DFT results

Q: What does MACE-MPA-0 (machine-learned potential) give for AlIn5SbAs5 (P1)?
A: The GH is 17.19 GPa, the Hill-averaged Young's modulus is 45.36 GPa, the max. Γ phonon freq. (computed cell) is 270.0 1/cm, the ΔH_mix relative to In6SbAs5 (Cm) and Al6SbAs5 (Cm) is 10.25 meV atom⁻¹, the Poisson's ratio νH in the Hill approximation is 0.319 and the hardness (Vickers, empirical estimate) is 2.595 GPa.

Q: What does SevenNet-l3i5 (machine-learned potential) give for ZrZnAg2Te4 (I-4)?
A: The GH is 8.01 GPa, the Hill-averaged Young's modulus is 22.41 GPa, the C11 is 42.74 GPa, the C12 is 34.01 GPa, the C13 is 33.96 GPa and the C33 is 45.19 GPa.

Q: What does MACE-MPA-0 (machine-learned potential) give for Sc6In2O (Fm-3m)?
A: The GH is 46.79 GPa, the Hill-averaged Young's modulus is 115.5 GPa, the C11 is 114.0 GPa, the C12 is 51.82 GPa, the C44 is 61.52 GPa and the Poisson's ratio νH in the Hill approximation is 0.235.

Q: What does PET-OMat-S (machine-learned potential) give for Ga2AgCaSi (Imm2)?
A: The GH is 23.66 GPa, the Hill-averaged Young's modulus is 62.70 GPa, the Poisson's ratio νH in the Hill approximation is 0.325, the longitudinal sound speed in the polycrystalline material is 4.163 km/s, the polycrystalline shear wave velocity is 2.120 km/s and the Debye temperature (elastic) is 261.0 K.

Q: What does MACE-MPA-0 (machine-learned potential) give for AlGa3P2N2 (Pm)?
A: The GH is 39.94 GPa, the Hill-averaged Young's modulus is 103.0 GPa, the max. Γ phonon freq. (computed cell) is 499.4 1/cm, the ΔH_mix relative to Ga3AlP4 (Pm) and Ga3AlN4 (Pm) is 181.0 meV atom⁻¹, the Poisson's ratio νH in the Hill approximation is 0.289 and the hardness (Vickers, empirical estimate) is 6.032 GPa.

Q: What does PET-MAD-S 1.6 (machine-learned potential) give for Al3CuTi (P3m1)?
A: The GH is 60.33 GPa, the Hill-averaged Young's modulus is 151.7 GPa, the C11 is 181.7 GPa, the C12 is 72.97 GPa, the C13 is 56.98 GPa and the C33 is 201.7 GPa.

Q: What does PET-OMAD-S (machine-learned potential) give for ordered Sn0.5Ge0.2Si0.3 (R3m)?
A: The GH is 21.48 GPa, the Hill-averaged Young's modulus is 56.56 GPa, the C11 is 78.58 GPa, the C12 is 34.00 GPa, the C13 is 35.33 GPa and the C33 is 98.44 GPa.

Task: estimate the PET-OMat-S+D3(BJ) (machine-learned potential) result for ZrSn3SSe7 (P3m1).
Answer: GH 19.78 GPa, Hill-averaged Young's modulus 50.17 GPa, C11 108.2 GPa, C12 34.29 GPa, C13 14.83 GPa and C33 35.45 GPa

Task: estimate the PET-OMAD-S (machine-learned potential) result for Au2CuAg (Pmm2).
Answer: GH 31.71 GPa, Hill-averaged Young's modulus 88.72 GPa, Poisson's ratio νH in the Hill approximation 0.399, longitudinal sound speed in the polycrystalline material 3.544 km/s, polycrystalline shear wave velocity 1.453 km/s and Debye temperature (elastic) 195.9 K

Q: What does PET-OMAD-S (machine-learned potential) give for MgCd2SeTe2 (Imm2)?
A: The GH is 13.17 GPa, the Hill-averaged Young's modulus is 35.74 GPa, the Poisson's ratio νH in the Hill approximation is 0.357, the longitudinal sound speed in the polycrystalline material is 3.402 km/s, the polycrystalline shear wave velocity is 1.605 km/s and the Debye temperature (elastic) is 170.2 K.

Task: estimate the PET-MAD-S 1.6 (machine-learned potential) result for V4C2AsSe (P-6m2).
Answer: GH 113.8 GPa, Hill-averaged Young's modulus 282.4 GPa, C11 319.4 GPa, C12 109.9 GPa, C13 110.3 GPa and C33 334.6 GPa

Q: What does PET-OMAD-S (machine-learned potential) give for CaCu4P2 (R-3m)?
A: The GH is 29.71 GPa, the Hill-averaged Young's modulus is 80.92 GPa, the C11 is 191.9 GPa, the C12 is 91.88 GPa, the C13 is 46.17 GPa and the C33 is 146.9 GPa.

Q: What does PET-OMat-S (machine-learned potential) give for HfBC (P63/mmc)?
A: The GH is 151.5 GPa, the Hill-averaged Young's modulus is 372.6 GPa, the C11 is 570.3 GPa, the C12 is 138.2 GPa, the C13 is 156.1 GPa and the C33 is 226.0 GPa.

Q: What does PET-OMat-S (machine-learned potential) give for CdLiCsTeSe (C2221)?
A: The GH is 8.06 GPa, the Hill-averaged Young's modulus is 20.96 GPa, the max. Γ phonon freq. (computed cell) is 289.2 1/cm, the ΔH_mix relative to CsLiCdTe2 (I-4m2) and CsLiCdSe2 (I-4m2) is 6.490 meV atom⁻¹, the Poisson's ratio νH in the Hill approximation is 0.300 and the longitudinal sound speed in the polycrystalline material is 2.461 km/s.

Q: What does MACE-MPA-0 (machine-learned potential) give for NiAlCu2 (I-4m2)?
A: The GH is 58.28 GPa, the Hill-averaged Young's modulus is 154.3 GPa, the C11 is 183.3 GPa, the C12 is 108.2 GPa, the C13 is 137.9 GPa and the C33 is 184.5 GPa.

Task: estimate the PET-OMat-S (machine-learned potential) result for Au5Hf (P-62m).
Answer: GH 34.92 GPa, Hill-averaged Young's modulus 96.68 GPa, C11 216.1 GPa, C12 131.7 GPa, C13 92.27 GPa and C33 197.3 GPa